DFT (PBE) gives CsCl-type CsAu in Pm-3m (-1% uniaxial strain along [110]) a minimum optical phonon frequency ω$_{min}$ at the Γ point (imaginary modes negative) of 46.02 cm⁻¹ and a mean clamped-ion dielectric constant of 5.003.
r2SCAN+D4 gives Cd2Mg2S3Te in Pmmm (at 4 GPa) a volume of 20.1 Å^3/atom.
DFT (r2SCAN) gives LiPO$_2$ in P4mm an effective mass of electrons of 0.56 m_e.
DFT (PBEsol) gives a two-dimensional structure of MoS$_2$ an E$_{vac}$ − E$_{CBM}$ of 4.12 eV.
DFT (LDA) gives a sheet of YVS6 (remark: not the ground state; doubtful) an E$_{vac}$ − E$_F$ of 5.95 eV.
GLLB-SC predicts that ordered Mg$_{0.25}$Cd$_{0.5}$Zn$_{0.25}$Te in Pm has a calculated minimum direct energy gap of 1.800 eV.
PET-OMAD-S+D3(BJ) (machine-learned potential) gives Hg5Se2Te3 in I-4m2 (on the lattice of Cd5Se2Te3) (remark: without LO-TO splitting) a highest optical phonon frequency at Γ of 166 cm⁻¹.
PBE+D3(BJ) gives WS$_2$ in P6$_3$/mmc a calculated electronic band gap of 0.89 eV. In the lab, it shows a band gap of 1.35 eV (indirect).
PET-OMAD-S (machine-learned potential) gives Ti3VWC5 in R3m (+4.5% shear strain between [0001] and [1-100]) an energy relative to the unstrained structure of 11.93 meV/atom and a σ$_{shear}$ of 9.057 GPa.
DFT (PBEsol) gives SnHg2SeTe2 in P-3m1 a volume of 26.6 Å^3/atom.
DFT (PBE) gives ferroelectric LiNbO$_3$ an orientationally averaged effective hole mass (harmonic average) of 1.964 m_e.
PW91 predicts that MgZnO2 in P3m1 (remark: doubtful: it includes the strain energy of another functional's geometry) has an energy difference ΔE with respect to the Pmn21 phase of -21.75 meV/atom.
GLLB-SC predicts that B3NP2 in Imm2 (+1% biaxial strain in the (100) plane) has an effective mass of electrons of 0.36 m_e.
PBE0@PBE predicts that a sheet of ZrSn2PtSe8 (+0.75% biaxial strain in its plane) has an E$_{vac}$ − E$_{CBM}$ of 5.02 eV.
vdW-DF-cx gives AuAg$_9$InGe in Pm a volume of 17.5 Å^3/atom.
DFT (PBE) predicts that Pd2InAs in Pmn21 (remark: doubtful: it includes the strain energy of another functional's geometry) has an E$_{form}$ of -0.35 eV/atom.